1. monoclinic zirconia, zinc substituting for zirconium, charge state -2: r2SCAN meta-GGA distance from Zn to O (the 7th nearest O) 2.54 Å, stretching force constant between Zn and O (the 7th nearest O) -1.2 eV/Å²